YPt<sub>6</sub>Sn (P4/mmm); r²SCAN; mean interband ε″ (800–2500 nm): 27
Pd<sub>8</sub>AlSb<sub>2</sub> (C2/m); r²SCAN; mean interband ε″ (800–2500 nm): 38
PtTeS (P3m1); r²SCAN+rVV10; mean interband ε″ (800–2500 nm): 29
Ag6AuZn (Amm2); r²SCAN; mean interband ε″ (800–2500 nm): 26
PrPdSn (P-62m); r²SCAN; mean interband ε″ (800–2500 nm): 27
ScRu<sub>4</sub>Sn<sub>6</sub> (I-42m); r²SCAN; mean interband ε″ (800–2500 nm): 19
NbNiZn (Pmma); r²SCAN; mean interband ε″ (800–2500 nm): 40
Zr<sub>3</sub>Rh<sub>2</sub>PdIn<sub>2</sub>Al (Amm2); r²SCAN; mean interband ε″ (800–2500 nm): 28
Cu2PdGeS4 (I-42m); r²SCAN; mean interband ε″ (800–2500 nm): 15
Pt<sub>12</sub>ZnSb<sub>3</sub> (P4/mmm); r²SCAN; mean interband ε″ (800–2500 nm): 22
VCr<sub>2</sub>Si (P4<sub>2</sub>/mmc); r²SCAN; mean interband ε″ (800–2500 nm): 45
TiTaGaC (P-6m2); r²SCAN; mean interband ε″ (800–2500 nm): 32
Ti4InC2Se (P-6m2); r²SCAN; mean interband ε″ (800–2500 nm): 36
YGa (Cmcm); r²SCAN; mean interband ε″ (800–2500 nm): 22
SrCrCuAs2 (I-4m2); r²SCAN; mean interband ε″ (800–2500 nm): 11
Pd6Ag5S (Immm); r²SCAN; mean interband ε″ (800–2500 nm): 43